* antipolar o-HfO₂ (Pbca) with Si substituted at 6.25% of the cation sites, +2% biaxial strain relative to the polar phase's (111) plane, lowest-energy orientation for this phase, one Hf₃₀Si₂O₆₄ SQS cell: r²SCAN+rVV10 mean net Bader charge of Si 3.27 e, mean net Bader charge of Hf 2.73 e, mean net Bader charge of O -1.38 e